Simulation summary

| formula | symmetry | functional | result |
|---|---|---|---|
| Br3 Ce2 N1 | I41/a | r2SCAN+U | average partial charge on cerium by Bader partitioning 1.93 e; average partial charge on nitrogen by Bader partitioning -1.66 e; average partial charge on bromine by Bader partitioning -0.73 e |
| Al2 Hg1 S1 Te3 | P1 | r2SCAN+rVV10 | average partial charge on mercury by Bader partitioning 0.25 e; average partial charge on aluminum by Bader partitioning 2.09 e; average partial charge on tellurium by Bader partitioning -1.01 e; average partial charge on sulfur by Bader partitioning -1.41 e |
| Ni1 Pd6 Ti2 | Fmmm | DFT-r2SCAN | average partial charge on titanium by Bader partitioning 1.56 e; average partial charge on nickel by Bader partitioning -0.18 e; average partial charge on palladium by Bader partitioning -0.49 e |
| As1 Co1 O1 Sm1 | P4/nmm | DFT-r2SCAN | average partial charge on samarium by Bader partitioning 2.05 e; average partial charge on cobalt by Bader partitioning 0.05 e; average partial charge on arsenic by Bader partitioning -0.73 e; average partial charge on oxygen by Bader partitioning -1.38 e |
| As1 Bi3 Se2 | C2/c | r2SCAN+rVV10 | average partial charge on bismuth by Bader partitioning 0.72 e; average partial charge on arsenic by Bader partitioning -0.65 e; average partial charge on selenium by Bader partitioning -0.76 e |
| CdZn2(PO4)2 | P-1 | DFT-r2SCAN | average partial charge on cadmium by Bader partitioning 1.42 e; average partial charge on zinc by Bader partitioning 1.43 e; average partial charge on phosphorus by Bader partitioning 3.87 e; average partial charge on oxygen by Bader partitioning -1.50 e |
| Au2 Ge1 La1 Si1 | I4mm | DFT-r2SCAN | average partial charge on lanthanum by Bader partitioning 1.62 e; average partial charge on gold by Bader partitioning -0.81 e; average partial charge on germanium by Bader partitioning -0.32 e; average partial charge on silicon by Bader partitioning 0.32 e |
| ordered CdSn0.5Si0.5As2 | I-4 | r2SCAN+rVV10 | average partial charge on cadmium by Bader partitioning 0.56 e; average partial charge on tin by Bader partitioning 0.84 e; average partial charge on silicon by Bader partitioning 1.39 e; average partial charge on arsenic by Bader partitioning -0.84 e |
| Sc3HfCu4 | R-3m | DFT-r2SCAN | average partial charge on scandium by Bader partitioning 1.50 e; average partial charge on hafnium by Bader partitioning 1.34 e; average partial charge on copper by Bader partitioning -1.46 e |
| Mg4 Sr3 Y1 | P4/mmm | DFT-r2SCAN | average partial charge on strontium by Bader partitioning 1.13 e; average partial charge on yttrium by Bader partitioning 0.90 e; average partial charge on magnesium by Bader partitioning -1.07 e |
| huntite-type TbGa3(BO3)4 | - | DFT-r2SCAN | average partial charge on terbium by Bader partitioning 2.29 e; average partial charge on gallium by Bader partitioning 2.09 e; average partial charge on boron by Bader partitioning 2.43 e; average partial charge on oxygen by Bader partitioning -1.52 e |
| Al1 Fe1 Ni1 Ru1 | F-43m | DFT-r2SCAN | average partial charge on iron by Bader partitioning 0.51 e; average partial charge on nickel by Bader partitioning -0.69 e; average partial charge on ruthenium by Bader partitioning -1.72 e; average partial charge on aluminum by Bader partitioning 1.90 e |
| Ga6 Pt1 Y1 | P4/mmm | DFT-r2SCAN | average partial charge on yttrium by Bader partitioning 1.68 e; average partial charge on platinum by Bader partitioning -1.41 e; average partial charge on gallium by Bader partitioning -0.05 e |
| B6 Mg4 O13 | I-43m | DFT-r2SCAN | average partial charge on magnesium by Bader partitioning 1.76 e; average partial charge on boron by Bader partitioning 2.44 e; average partial charge on oxygen by Bader partitioning -1.67 e |
| C10H14Cd2Cl4CuN4O8 | P-1 | r2SCAN+rVV10 | average partial charge on chlorine by Bader partitioning -0.66 e |
| Au2 Ca7 Pt2 | Imm2 | DFT-r2SCAN | average partial charge on calcium by Bader partitioning 1.30 e; average partial charge on platinum by Bader partitioning -2.56 e; average partial charge on gold by Bader partitioning -1.98 e |
| Cr4AsP3 | Pmm2 | DFT-r2SCAN | average partial charge on chromium by Bader partitioning 1.06 e; average partial charge on arsenic by Bader partitioning -0.93 e; average partial charge on phosphorus by Bader partitioning -1.10 e |
| Cd1 Cs2 Se4 Si1 | Fddd | r2SCAN+rVV10 | average partial charge on cesium by Bader partitioning 0.82 e; average partial charge on cadmium by Bader partitioning 0.72 e; average partial charge on silicon by Bader partitioning 2.20 e; average partial charge on selenium by Bader partitioning -1.14 e |
| Ag4 Pd3 Y2 | C2/m | DFT-r2SCAN | average partial charge on yttrium by Bader partitioning 1.73 e; average partial charge on palladium by Bader partitioning -0.71 e; average partial charge on silver by Bader partitioning -0.33 e |
| As3 Ba2 Ti1 | Cmcm | r2SCAN+rVV10 | average partial charge on barium by Bader partitioning 1.31 e; average partial charge on titanium by Bader partitioning 1.46 e; average partial charge on arsenic by Bader partitioning -1.36 e |
| Ti2NbPd | P4/mmm | DFT-r2SCAN | average partial charge on titanium by Bader partitioning 1.07 e; average partial charge on niobium by Bader partitioning -0.46 e; average partial charge on palladium by Bader partitioning -1.68 e |
| Mg2 Rb2 S2 Se1 | C2/m | r2SCAN+rVV10 | average partial charge on rubidium by Bader partitioning 0.80 e; average partial charge on magnesium by Bader partitioning 1.66 e; average partial charge on selenium by Bader partitioning -1.59 e; average partial charge on sulfur by Bader partitioning -1.67 e |
| Be1 Cs1 Sc1 Se3 | Cmcm | r2SCAN+rVV10 | average partial charge on cesium by Bader partitioning 0.81 e; average partial charge on beryllium by Bader partitioning 1.63 e; average partial charge on scandium by Bader partitioning 1.81 e; average partial charge on selenium by Bader partitioning -1.42 e |
| Cu3 Ga1 Pt2 | C2/c | DFT-r2SCAN | average partial charge on platinum by Bader partitioning -0.65 e; average partial charge on copper by Bader partitioning 0.20 e; average partial charge on gallium by Bader partitioning 0.70 e |